| compound | space group | case | functional | remark | spin-up residual resistivity (spin parallel to the initial moments) [μΩ·cm] | ρ_0↓ (↓ = spin antiparallel to the starting moments) [μΩ·cm] |
|---|---|---|---|---|---|---|
| cobalt (Co) | P6_3/mmc, hexagonal | randomly located hydrogen interstitial defects (H_i), 12.0 per 100 lattice sites, begun with parallel moments, atoms at rest, averaged over directions | r²SCAN + Kubo-Greenwood on PBEsol geometries | not checked against measurements; the extrapolation to zero broadening is over 20% unsure; functionals differ widely on it; this functional tends to overestimate metals' moments | 38 | 23 |